Calculations on ZrO2 (Pbca) with rigid-ion Morse (force field) yield an energy relative to the P3121 structure of -799.3 meV/atom.
Calculations on α-B2O3 (P3121) (started as P31) with PBE0 (remark: doubtful: it includes the strain energy of another functional's geometry) yield an energy relative to the P3121 structure of -0.11 meV/atom.
With PET-OMat-S (machine-learned potential), we obtain for 1T-GeS₂ (remark: doubtful: it includes the strain energy of another functional's geometry) an energy relative to the P3121 structure of 41.30 meV/atom.
Calculations on stishovite (SiO₂) with CHGNet 0.3.0 (machine-learned potential) yield an energy relative to the P3121 structure of 197.4 meV/atom.